First-principles data

| crystal | symmetry | case | method | remark | result | measured |
|---|---|---|---|---|---|---|
| BeZn₃Te₄ | P4̄m2, #115 | +2.4% biaxial strain in the (100) plane, other dimensions held | DFT-PBEsol | - | lowest q = 0 optical phonon frequency ν_opt (minus sign if imaginary) 49.86 cm^-1; mean electronic dielectric constant ε∞ 8.717; polarization-averaged long-wavelength refractive index 2.952 | - |
| Nowotny–Juza LiZnAs | - | - | DFT-PBEsol | - | lowest q = 0 optical phonon frequency ν_opt (minus sign if imaginary) 183.2 cm^-1; orientation-averaged phonon thermal conductivity at 300 K 6.476 W/(m·K); directionally averaged lattice thermal conductivity at 300 K without isotope scattering 6.637 W/(m·K) | - |
| LiAgGa₂Te₄ | I4̄, #82 | +1.2% uniaxial strain along [110] | DFT-PBEsol | - | lowest q = 0 optical phonon frequency ν_opt (minus sign if imaginary) 35.75 cm^-1 | - |
| TiAs | P6̄m2, #187 | - | DFT (LDA) | - | lowest q = 0 optical phonon frequency ν_opt (minus sign if imaginary) 266.7 cm^-1 | - |
| K₂TlVSe₄ | I4̄2m, #121 | +2% uniaxial strain along [001] | PET-OMat-S+D3(BJ) (machine-learned potential) | - | lowest q = 0 optical phonon frequency ν_opt (minus sign if imaginary) 40.30 cm^-1 | - |
| AlB2N3 | Cm | -1% uniaxial strain along [100] | r2SCAN+rVV10 | - | lowest q = 0 optical phonon frequency ν_opt (minus sign if imaginary) 157.0 cm^-1; orientation-averaged phonon thermal conductivity at 300 K 196.7 W/(m·K); directionally averaged lattice thermal conductivity at 300 K without isotope scattering 206.2 W/(m·K) | - |
| Ca₃Ag₂Ga | P4/mmm, #123 | - | hybrid DFT (HSE06) | - | lowest q = 0 optical phonon frequency ν_opt (minus sign if imaginary) 61.47 cm^-1 | - |
| Ca₄Ga₆O₁₃ | I4̄3m, #217 | on the lattice of Ca4Al6O13 | DFT (r2SCAN) | - | lowest q = 0 optical phonon frequency ν_opt (minus sign if imaginary) -69.81 cm^-1 | - |
| Ga₄PAs₂Sb | I4̄, #82 | - | SevenNet-0 (machine-learned potential) | - | lowest q = 0 optical phonon frequency ν_opt (minus sign if imaginary) 75.76 cm^-1 | - |
| K2LuGaO4 | P2/m | - | DFT (r2SCAN) | - | lowest q = 0 optical phonon frequency ν_opt (minus sign if imaginary) 89.49 cm^-1; mean electronic dielectric constant ε∞ 3.555; polarization-averaged long-wavelength refractive index 1.885 | - |
| Mg₂Pd₃Zn | P4/mmm, #123 | - | MACE-MPA-0 (machine-learned potential) | doubtful: it relaxed to a cell whose proportions differ from the given one's by over 8% | lowest q = 0 optical phonon frequency ν_opt (minus sign if imaginary) 85.50 cm^-1 | - |
| K₂Ag₂ThS₄ | C2/m, #12 | +1.6% uniaxial strain along [100], other dimensions held | DFT (r2SCAN) | - | lowest q = 0 optical phonon frequency ν_opt (minus sign if imaginary) 55.79 cm^-1 | - |
| AgHg₂GaTe₄ | I4̄2m, #121 | - | DFT (LDA) | - | lowest q = 0 optical phonon frequency ν_opt (minus sign if imaginary) 26.44 cm^-1 | - |
| NaRbAu₂ | P4/mmm, #123 | - | DFT-PBEsol | - | lowest q = 0 optical phonon frequency ν_opt (minus sign if imaginary) 49.87 cm^-1 | - |
| Sr₂CdSb₂ | Cmc2₁, #36 | - | hybrid DFT (HSE06) | - | lowest q = 0 optical phonon frequency ν_opt (minus sign if imaginary) 52.22 cm^-1 | - |
| Sr₄As₂N | I4/mmm, #139 | - | DFT-PBEsol | - | lowest q = 0 optical phonon frequency ν_opt (minus sign if imaginary) 58.85 cm^-1 | - |
| α-V₂O₅ | - | -0.5% biaxial strain in the (001) plane | DFT (r2SCAN) | - | lowest q = 0 optical phonon frequency ν_opt (minus sign if imaginary) 65.89 cm^-1; mean electronic dielectric constant ε∞ 4.944; polarization-averaged long-wavelength refractive index 2.224 | unstrained V2O5 (Pmmn): electronic permittivity 4, refractive index 2.42 |
| Sn2SiGe5 | Cm | - | vdW-DF2 | - | lowest q = 0 optical phonon frequency ν_opt (minus sign if imaginary) 44.64 cm^-1 | - |
| Ag₂PbCdCl₆ | R3, #146 | - | MACE-MPA-0 (machine-learned potential) | - | lowest q = 0 optical phonon frequency ν_opt (minus sign if imaginary) 30.70 cm^-1 | - |
| YbNi₂Si₂ | I4/mmm, #139 | -1.5% biaxial strain in the (100) plane | DFT-PBEsol | - | lowest q = 0 optical phonon frequency ν_opt (minus sign if imaginary) 135.5 cm^-1 | - |
| MnTe2 | P-3m1 | - | r2SCAN+rVV10 | - | lowest q = 0 optical phonon frequency ν_opt (minus sign if imaginary) 81.88 cm^-1 | - |
| GeSi₄C₅ | Imm2, #44 | - | DFT-PBEsol | - | lowest q = 0 optical phonon frequency ν_opt (minus sign if imaginary) 189.1 cm^-1 | - |
| kesterite Cu₂ZnGeS₄ | I4̄, #82 | -1.5% biaxial strain in the (110) plane | MACE-MPA-0+D3(BJ) (machine-learned potential) | - | lowest q = 0 optical phonon frequency ν_opt (minus sign if imaginary) 71.52 cm^-1 | - |
| Ir₅InAl₄ | P4/mmm, #123 | - | DFT-PBEsol | - | lowest q = 0 optical phonon frequency ν_opt (minus sign if imaginary) 49.14 cm^-1; phonon resistivity ρph perpendicular to c at T = 300 K 6.184 μΩ cm; phonon-limited resistivity along the c axis at 300 K 8.412 μΩ cm; total EPC strength λ 0.145; electron mean free path at 300 K 36.46 nm | - |